First-principles data

r2SCAN meta-GGA run on Ti3CdH (Pm-3m) finished: net spin moment = 0.00 μB/atom
r2SCAN meta-GGA run on AuSrLiC₄ (P1, no. 1) finished: calculated VBM–CBM gap = 2.68 eV
r2SCAN+rVV10 run on SbSiTe₃ (R-3, no. 148) finished: ρ_calc = 5.46 g/cm^3, ΔE vs. competing phases = -37 meV per atom, cohesive energy per atom = 3.16 eV/atom
r2SCAN meta-GGA run on Y3Cu4Si4 (Immm) finished: ρ_calc = 5.71 g/cm^3, ΔE vs. competing phases = 13 meV per atom, cohesive energy per atom = 4.91 eV/atom, total DOS at the Fermi energy = 0.20 per eV per atom